DFT (LDA) run on ZrNbTe4 (C2/m), sheet, 1 layer (remark: doubtful: it includes the strain energy of another functional's geometry) finished: formation enthalpy = -0.54 eV atom⁻¹